Simulation summary

Q: What does PBE0-D3(BJ) give for the gas-phase reaction Ru(tBu-amd)2(CO)2 → Ru(tBu-amd)(CO)2 + tBu-amd (tBu-amd: N,N'-di-tert-butylacetamidinato)?
A: The shortest Ru-N distance to the leaving ligand in the reactant is 2.116 Å, the longest Ru-N distance to the leaving ligand in the reactant is 2.152 Å, the total Wiberg-Mayer bond order to the leaving ligand is 0.81, the Bader charge on the leaving ligand in the reactant is -0.43 e and the electronic dissociation energy to unrelaxed fragments is 446 kJ/mol.